Calculated properties

The (100) surface of Zr3FeCu in C2/m (15.7 Å film) was studied in r2SCAN, where its electron work function equals 2.8 eV.

Within r2SCAN+D3(BJ), the (10-11) facet of tungsten dinitride (WN2) in P6422, hexagonal (film 15.8 angstroms in thickness) is found to have an E_surf of 1.8 J/m².

Neutral antisite Au on the Ru sublattice in ZrRuAu2 in P4/mmm, tetragonal (periodic cell with 32 atoms) was studied in PBEsol (remark: doubtful), where its average DOS within approximately ±0.4 eV of the Fermi level equals 0.576 states/eV per atom.

Rb2Na2Mg3CdBi4 in Fmm2 was studied in r2SCAN (remark: doubtful), where its hole effective mass (harmonic mean over directions) equals 0.439 mₑ.

AlGaS2Se in Cc, monoclinic was studied in WC (remark: doubtful: it includes the strain energy of another functional's geometry), where its E_form equals -0.8 eV atom⁻¹.

Within HSE06, a neutral vacant vanadium site (site 3 of 5) in V12CuGe3 in Pmmm, orthorhombic (periodic cell with 32 atoms) is found to have an average DOS within approximately ±0.4 eV of the Fermi level of 0.787 states/eV per atom.

Within r2SCAN, Co substituting for Fe (site 1 of 4) in Fe7PtNi6 in P4/mmm (14.3% Co) is found to have an average DOS within approximately ±0.4 eV of the Fermi level of 0.640 states/eV per atom, a degree of spin polarisation around E_F of -56.31 %, a total spin moment m_s of the cell of 23.33 Bohr magnetons and a maximum site-projected spin moment of 2.941 Bohr magnetons.

Within BEEF-vdW, Sr2PAt in R-3m, rhombohedral is found to have an atomic volume of 37 A^3/atom.

Within LDA, a neutral vacant Se site (next to 3 Sb) in a sheet of InSbSSe2 (periodic cell with 35 atoms) is found to have a theoretical maximum bandgap in the neighbourhood of the Fermi energy of 0.762 eV and a theoretical E_LUMO − E_HOMO of 0.762 eV.

Within r2SCAN, a neutral vacant Ag site (12-fold site) in SrAg5Al7 in Cm, monoclinic (periodic cell with 26 atoms) is found to have an average outward relaxation of the first-neighbor shell around the defect of -0.032 Å and a largest displacement of a host atom of 0.199 Å.

Within HSE06, AgAlSiTe3Se in P1, triclinic is found to have a Se–neighbour distance averaged over the 3 closest atoms of 2.481 Å.

Within r2SCAN, a substitutional Sc impurity at the Zr site in ZrPd6In in P4/mmm, tetragonal (site fraction 1/4) (remark: doubtful: the average over energy may be far from the value at the Fermi level itself, and can even change the other way) is found to have an average DOS within approximately ±0.4 eV of the Fermi level of 0.488 states/eV per atom.

Within HSE06, Al4Zr2C5 in R-3m is found to have an average DOS within approximately ±0.4 eV of the Fermi level of 0.105 states/eV per atom.

ordered Zr0.75Ti0.25Te3 in Cm, monoclinic was studied in LDA (remark: doubtful: it includes the strain energy of another functional's geometry), where its E_form equals -0.7 eV atom⁻¹.

Within r2SCAN+rVV10, RuCo6 in R-3, rhombohedral is found to have an average DOS within approximately ±0.2 eV of the Fermi level of 0.652 states/eV per atom, a degree of spin polarisation around E_F of -55.78 % and a maximum site-projected spin moment of 1.975 Bohr magnetons.

Within r2SCAN+rVV10, a substitutional Hf impurity at the In site (site 1 of 5) in In5AlAs2Sb4 in Pm, monoclinic (site fraction 1/10) (remark: doubtful: the moment doesn't fit the electron count, so bands are partly filled on this k-mesh) is found to have a total spin moment m_s of the cell of 0.770 Bohr magnetons and a maximum site-projected spin moment of 0.287 Bohr magnetons.

Within r2SCAN, HfCuZn in P31m, trigonal is found to have a cell parameter a of 6.747 Å and a unit-cell edge length c of 3.563 Å.

Within AM05, a substitutional Co impurity at the Pt site (site 3 of 5) in RuPt12Pd3 in P4/mmm, tetragonal (site fraction 1/24) (remark: doubtful) is found to have a total spin moment m_s of the cell of 3.673 Bohr magnetons.

Within HSE06, the (110) facet of MnFe2PdNi2 in P4/mmm, tetragonal (film 3.7 angstroms in thickness) (remark: doubtful: it includes the strain energy of another functional's geometry) is found to have an E_surf of 1.7 J/m².

MgZn2-type Na2Ba was studied in HSE06, where its average DOS within approximately ±0.4 eV of the Fermi level equals 0.709 states/eV per atom.

Within PBEsol+DMFT, a neutral vacant Co site (site 2 of 4) in Co7Ge4 in P-6m2, hexagonal (periodic cell with 33 atoms) is found to have a largest screened d-shell local moment in the paramagnetic phase of 0.914 Bohr magnetons and a largest instantaneous d-electron local moment of 1.565 Bohr magnetons.

A substitutional In impurity at the Zn site in Ba3Zn2P4 in C2/m, monoclinic (site fraction 1/8) was studied in r2SCAN, where its energy of substitution equals 0.5 eV.

Within WC, the (100) surface of LiAgSO4 in I-4 (12.7 Å film) is found to have a valence band maximum below the vacuum level of 6.6 eV.

Within HSE06, a film with its surfaces parallel to the (010) planes of TiNiCu2 (~8 Å thick, indexed on the ordered crystal's axes, outermost Cu replaced by Pt) is found to have a theoretical bandgap energy of 0.0 eV.

Within r2SCAN, Ta3Nb4C3N4 in P3m1, trigonal is found to have an average DOS within approximately ±0.4 eV of the Fermi level of 0.443 states/eV per atom.

SnSi3CGe3 in Pmm2, orthorhombic was studied in LAK, where its average DOS within approximately ±0.4 eV of the Fermi level equals 0.104 states/eV per atom.

The (11-20) facet of LaNiCuGa in R3m, rhombohedral (film 8.4 angstroms in thickness) was studied in HSE06 (remark: doubtful: it includes the strain energy of another functional's geometry), where its E_surf equals 1.2 J/m².

S substituting for O (site 4 of 4) in Ba2ZnSi2O7 in C2/c (1 in 14) was studied in HSE06, where its cell parameter a equals 8.690 Å, its cell length b equals 10.88 Å, its unit-cell edge length c equals 8.492 Å, its mean separation between the doped site and its nearest neighbour (NN) equals 2.104 Å and its per-atom volume change ΔV/V_0 equals 5.578 %.

Within r2SCAN, the (10-10) facet of Nb2FeGa3 in P63/mmc, hexagonal (film 13.1 angstroms in thickness) is found to have a net spin moment of 0.3 μ_B/atom.

Within HSE06, the (001) facet of thallium manganese chloride (TlMnCl3) in Pnma, orthorhombic (film 14.4 angstroms in thickness) is found to have a maximum site-projected spin moment of 4.594 Bohr magnetons.

TiPt2Cu in P4/mmm, tetragonal was studied in LDA, where its average DOS within approximately ±0.2 eV of the Fermi level equals 0.404 states/eV per atom and its Fermi velocity averaged over the Fermi surface equals 4.857 10⁵ m/s.

A substitutional Si impurity at the As site in rocksalt indium(III) arsenide in Fm-3m, cubic (3.7% Si doping) was studied in r2SCAN, where its average DOS within approximately ±0.4 eV of the Fermi level equals 0.501 states/eV per atom.